intermetallic Ba₄CaAg(110) surface (space group #123), 8.7 Å film; PBEsol; surface energy 0.40 J/m²
iridium sulfide Ir₂S₃ (space group #60), (010) surface, 9.0 Å film; r²SCAN+SOC (remark: doubtful: it includes the strain energy of another functional's geometry); surface energy 1.45 J/m²